DFT results

r2SCAN+SOC gives a neutral vacancy on the Mo sublattice (site 1 of 2) in ordered TaW0.25Mo0.75 [Pmmm] (32-atom cell, from the pure elements) a defect formation energy of 3.57 eV.
OFR2 gives In7FeP8 [P-4m2] (far pair) (remark: doubtful: it includes the strain energy of another functional's geometry) an interaction energy of the pair (negative for attraction) of 0.072 eV.
r2SCANh gives Ag2HgGeS2Se2 [C2] a calculated widest gap near the Fermi level of 0.852 eV and a calculated gap between filled and empty levels of 0.852 eV.
HSE06 gives ordered Mg0.125Zn0.875S0.625Se0.375 [P3m1] a calculated widest gap near the Fermi level of 2.702 eV and a calculated gap between filled and empty levels of 2.702 eV.
LDA predicts that a neutral Se self-interstitial in ordered Mg0.2Zn0.8Se [I-4] (30-atom cell, from the pure elements) (remark: doubtful: it includes the strain energy of another functional's geometry) has a defect formation energy of 1.51 eV.
PBEsol gives a (11-20)-oriented surface of Ir2CoPt [R3m] (4.0 Å film) a surface energy of 2.90 J/m².
PET-OMat-S (machine-learned potential) gives VMoAs4 [Cm] (remark: without LO-TO splitting) a top optical phonon of 303 cm⁻¹.
LDA gives a neutral As vacancy (site 4 of 4) in InGa5P2As4 [Cm] (36-atom cell, from the pure elements) (remark: doubtful: it includes the strain energy of another functional's geometry) a defect formation energy of 3.24 eV.